Calculated properties

Al_Hf in TiN(111)/o-Hf₀.₅Zr₀.₅O₂/TiN(111) (O excess of 5.6 nm⁻²), site with 7 O ligands inside the orthorhombic Hf₀.₅Zr₀.₅O₂ layer, 3.1 Å away from the electrode's last atomic plane at interface 1, areal concentration 6.3×10¹³ per cm²
functional: HSE06
remark: one site in one model; run without spin
defect-to-electrode electron transfer (Bader charge analysis): -0.43
Bader charge of the Al atom: 2.57 e

amorphous 3:1:2 indium-gallium-zinc oxide, Ga atom (neighbours O at 1.83, 1.85 and 1.86 Å; H at 1.60 Å; nearest metal Ga at 3.10 Å; 1.6 Å from the defect) at an O vacancy holding one H (charge +1; as H on metal; the missing O was bonded to 2 In and 1 Ga; nearest metals Ga at 1.8 Å, In at 2.2 Å, In at 2.4 Å, Ga at 3.4 Å and Zn at 3.5 Å)
functional: r2SCAN
remark: such values missed their lab check; a learned potential made the glass
⁷¹Ga quadrupolar coupling constant C_Q: 7.6 MHz
η (EFG): 0.57

amorphous indium gallium oxide with an atomic In:Ga ratio of 1:2, 13 O atoms (those within 4 Å of the defect) at interstitial H (charge -1; as H on metal; nearest metals Ga at 1.5 Å, Ga at 2.2 Å, Ga at 2.8 Å, Ga at 3.1 Å and Ga at 3.7 Å)
functional: r2SCAN
remark: not checked against measurements; a learned potential made the glass; usually not the lowest form at this charge; includes a lasting rearrangement of the glass; without the cell's charged background, about 0.2 eV higher per unit of positive charge
mean initial-state ΔEB(O 1s) relative to the same atoms with no defect: -0.19 eV

amorphous SiO₂ with 4.1 OH groups/nm², C atom (in a molecule with no bond to the surface; bonded to 2 H and 2 C; 0.9 Å below the adsorbate-free surface's top heavy atom) of intact adsorbed HexSH, coverage 0.69 × 10¹⁴ cm⁻²
functional: PBEsol ΔSCF on r2SCAN+rVV10 geometries
remark: its lab check passed, but had no case like this; one small patch, and a learned potential made the glass; the surface is metastable, as it has a lower form
EB(C 1s) (adsorbate-free surface E_vac = 0, calibrated to one experimental line): 290.02 eV

low-density a-InGaZnO₄ model with ρ = 5.53 g·cm⁻³, O atom (bonded to 1 In and 2 Ga at 1.89 to 2.07 Å), quenched sample no. 6, free of defects
functional: r2SCAN with semicore states
remark: such values missed their lab check; a learned potential made the glass
¹⁷O quadrupole coupling constant (C_Q): 6.12 MHz

amorphous In-Zn oxide (In:Zn = 1:1), In atom (bonded to 5 O; 2.92 Å from the defect) at interstitial H (charge +1; as a hydroxyl; nearest metals Zn at 2.2 Å, Zn at 2.3 Å, In at 2.4 Å, Zn at 2.8 Å and In at 2.9 Å)
functional: HSE06 on r2SCAN geometries
remark: such values missed their lab check, which had only other elements; a learned potential made the glass
C_Q(¹¹⁵In): 106 MHz

amorphous 2:2:1 indium-gallium-zinc oxide, O atom (of a hydroxyl; neighbours In at 2.17 Å (which has 5 O), In at 2.30 Å (6 O), In at 2.52 Å (6 O); H at 0.992 Å; 0.99 Å from the defect) at interstitial H (charge -1; as a hydroxyl; nearest metals In at 2.6 Å, Ga at 2.7 Å, In at 2.8 Å, In at 2.9 Å and In at 2.9 Å)
functional: r2SCAN ΔSCF
remark: a learned potential made the glass; the structure isn't a minimum in HSE06; metals trap two of the electrons, and in HSE06 such forms are almost never as stable as charge +1; includes a lasting rearrangement of the glass; without the cell's charged background, about 0.2 eV higher per unit of positive charge
O 1s core-level binding energy shift relative to the O average in the defect-free film: 0.61 eV

dissociation of Ti(CH₃CH(CH₃)OH)(NH)* into Ti(NH)* and CH₃CH(CH₃)OH* on N/Ti-terminated TiN(100)
functional: optB88-vdW//rev-vdW-DF2
remark: this method puts whole depositions too far uphill
energy change of the surface reaction, each species adsorbed on its own: 0.71 eV

rutile TiO2 with 2 Y for Ti and 1 O vacancy in 8 formula units, lowest arrangement found, (001) film at -2% biaxial strain, space group Imm2, the ideal rutile cell's axes a ≤ b
functional: PBEsol
remark: not checked against measurements; undoped rutile TiO2 comes out much too soft; includes local shifts around the defects
mean polar off-centring of titanium along the a axis: 0.085 Å
mean Ti polar displacement ⟨ub⟩: 0.085 Å
avg. Ti polar shift ∥ c: 0.000 Å
ionic polarization calculated from formal charges: 12.2 μC cm⁻²

O vacancy in the vicinity of the a-InGaZn₄O₇/a-Al₂O₃ interface, 0.2 Å into the amorphous Al2O3 from interface 1, total charge 0, reaction: the O vacancy + H2 → 2 H on its cations
functional: HISS
remark: one path at one site in one model; not checked against measurements
ΔE‡ (forward): 0.50 eV
energy of the transition state relative to the final state: 1.63 eV
energy change of the reaction (products minus reactants): -1.14 eV

one Sb atom on free-standing graphene with a divacancy
functional: rev-vdW-DF2 on r2SCAN+rVV10 geometries
remark: not checked against measurements; leaving the opening costs more
energy barrier for passing through the monolayer from the landing site: 1.07 eV

NH₃ on H-covered Co(0001) (θ_H = 1 ML, fcc hollows), molecularly adsorbed at 1.19 per nm²
functional: r2SCAN+rVV10
remark: not checked against measurements
E_slab+ads − E_slab − E_ads,free: -0.22 eV

a free-standing (110) film of 8 cation layers cut from polar orthorhombic (Pca21) ZrO2, polar axis c, with 2 H2O taken up on each face per 37 Å² cell
functional: r2SCAN+rVV10
remark: not checked against measurements
layer-averaged cation Bader charge (cation layer 1 from the surface, mean of top and bottom): 2.68 e
layer-averaged cation Bader charge (cation layer 2 from the surface, mean of top and bottom): 2.68 e
layer-averaged cation Bader charge (cation layer 3 from the surface, mean of top and bottom): 2.68 e
layer-averaged cation Bader charge (cation layer 4 from the surface, mean of top and bottom): 2.68 e

polar Pca2₁ ZrO₂ containing Mg on 3.12% of cation sites together with compensating O-site vacancies on 1.56% of O sites, (111) growth plane, -1% biaxial strain, disorder represented by a single quasi-random Zr₃₁MgO₆₃ supercell
functional: LDA
remark: not checked against measurements
a-axis length: 5.183 Å
b-axis lattice constant: 5.004 Å
cell parameter c: 5.024 Å

gas-phase reaction La(iBu)3 → La(iBu)2 + iBu
functional: a collision-limit estimate on ωB97M-V//PBE0-D3(BJ)
remark: not checked against measurements
upper-limit estimate of log10(k∞ / s⁻¹) at T = 200 °C: -10.8
upper-limit estimate of log10(k∞ / s⁻¹) at T = 300 °C: -5.2
upper-limit estimate of log10(k∞ / s⁻¹) at T = 400 °C: -1.2

clean GaAs(001)-β2(2×4), reaction Ga(C2H5)3(g) → Ga(C2H5)2* + C2H5* (dissociative adsorption; Ga(C2H5)2 goes to the As atom and C2H5 to the Ga atom) at a threefold atom at the trench's edge and the dimer atom that it bears (bare Ga and bare As), 2.55 nm² cell
functional: rev-vdW-DF2//r2SCAN+rVV10
remark: not checked against measurements
adsorption energy before reaction (negative if bound): -0.83 eV
reaction energy from separated reactants to product: -1.43 eV